Simulation summary

r²SCAN+U gives SrMn2F6 [Pbcn, #60] a stabilization energy of the best altermagnetic state over the best non-altermagnetic state of 0.0 meV per magnetic atom.
r²SCAN+U gives SrV4O8 [P21/c] a stabilization energy of the best altermagnetic state over the best non-altermagnetic state of -22.5 meV per magnetic atom.
r²SCAN+U predicts that CuMnTeO6 [Pc, #7] has a stabilization energy of the best altermagnetic state over the best non-altermagnetic state of -4.9 meV per magnetic atom.
r²SCAN+U gives La3VO6 [Cmc21, #36] a stabilization energy of the best altermagnetic state over the best non-altermagnetic state of -0.9 meV per magnetic atom.
r²SCAN+U predicts that K2Ni3F8 [P21/c, #14] has a stabilization energy of the best altermagnetic state over the best non-altermagnetic state of -1.4 meV per magnetic atom.
DFT (r2SCAN) predicts that orthorhombic FeGaO3 [Pna21] has a stabilization energy of the best altermagnetic state over the best non-altermagnetic state of -10.2 meV per magnetic atom.
r²SCAN+U predicts that Mn2O(BO3) [P21/c, #14] has a stabilization energy of the best altermagnetic state over the best non-altermagnetic state of -11.8 meV per magnetic atom.
DFT (r2SCAN) predicts that double perovskite Sr2GdRuO6 has a stabilization energy of the best altermagnetic state over the best non-altermagnetic state of -0.4 meV per magnetic atom.
DFT (r2SCAN) gives SrLaZnRuO6 [Pc, #7] a stabilization energy of the best altermagnetic state over the best non-altermagnetic state of -2.0 meV per magnetic atom.